Compound  Method  Carbon-hydrogen distance in the activated complex (bond being broken) [Å]  TS imaginary mode frequency with a frozen slab (absolute value) [cm⁻¹]  net QTAIM charge on the adsorbate in the transition state [e]  ZPE correction to Ea,fwd [eV]
Ru(0001): cyclo[C(CHC)CHCHCHCHCH]* → cyclo[C(CHC)CHCCHCHCH]* + H*  rev-vdW-DF2  1.67  867  -1.05  -0.19